Computed values

crystal & symmetry & method & result \\
\hline
Ti3Nb3C2 & Pmm2 & DFT (r2SCAN) & mean nearest-neighbour (NN) distance of titanium for a coordination number of 2 2.142 Å \\
monoclinic Ti₂VNb₂Cr₂ & C2/m & DFT (r2SCAN) & mean nearest-neighbour (NN) distance of titanium for a coordination number of 2 2.619 Å; mean nearest-neighbour (NN) distance of vanadium for a coordination number of 2 2.581 Å \\
monoclinic HfTiZr₄N₂ & C2/m & DFT (r2SCAN) & mean nearest-neighbour (NN) distance of titanium for a coordination number of 2 2.055 Å \\